TlVO3 (Pbcm) / HSE06 / calculated direct gap E_g^dir: 4.08 eV / calculated E_g (with SOC): 3.99 eV